According to HSE, a (100)-oriented slab of InPtRhHf (~8 Å thick, outermost In replaced by Tl) has a work function of 4.27 eV.
At the HSE level, a (100)-oriented surface of TiHf$_{5}$N$_{5}$ (space group C2/m) (film thickness 9.4 Å) shows a work function of 3.30 eV.
According to r²SCAN, a (100)-oriented surface of PdCa$_{3}$Ba (space group I4mm) (film thickness 11.4 Å) has a work function of 2.58 eV.
According to r²SCAN, a (001)-oriented surface of Ag$_{2}$Au$_{5}$ (space group C2/c) (film thickness 11.2 Å) has a work function of 4.71 eV.
According to r2SCAN+SOC, a (100)-oriented surface of ZnAu$_{2}$MgBa (space group I$\bar{4}$m2) (film thickness 6.5 Å) has a work function of 3.33 eV.
At the TASK level, antimony replacing hafnium (Sb$_{\mathrm{Hf}}$) (next to 6 S) in a sheet of TiHf$_{2}$S$_{5}$Se (Sb doping level: 16.7%) (remark: doubtful) shows a work function of 5.91 eV.
According to GGA-PBEsol, a (100)-oriented surface of AlCuPd$_{2}$ (space group I4/mmm) (film thickness 6.0 Å) has a work function of 4.70 eV.
According to SG4, a (100)-oriented surface of GaZn$_{2}$LaGe (space group Imm2) (film thickness 8.5 Å) has a work function of 3.85 eV.
At the HSE level, a (110)-oriented surface of Ga$_{2}$CoRu (space group Fm$\bar{3}$m) (film thickness 10.3 Å) shows a work function of 4.65 eV.
According to r2SCAN+D3(BJ)-ATM, a (100)-oriented surface of Sn$_{5}$AgSb$_{4}$ (space group I4/mmm) (film thickness 12.0 Å) (remark: doubtful) has a work function of 4.54 eV.
According to PBEsol+SOC, a (111)-oriented surface of UGe$_{3}$ (space group Pm$\bar{3}$m) (film thickness 9.6 Å) has a work function of 4.11 eV.
At the GGA-PBEsol level, the (10-10) surface of Ca3Ag3AsSb2 (space group P-62m) (6.3 Å film) shows a work function of 3.27 eV.
According to GGA-PBEsol, the (100) surface of CaMgPt2Al (space group I-4m2) (6.1 Å film) (remark: doubtful) has a work function of 3.88 eV.
At the WC level, a (100)-oriented surface of GaIrZr$_{4}$ (space group I422) (film thickness 16.5 Å) shows a work function of 3.36 eV.
According to GGA-PBEsol, a (11$\bar{2}$0)-oriented surface of Cu$_{2}$AgNi (space group R3m) (film thickness 7.9 Å) has a work function of 4.36 eV.
According to r²SCAN, a (100)-oriented surface of InZn$_{2}$LaMg (space group I$\bar{4}$m2) (film thickness 8.8 Å) has a work function of 3.64 eV.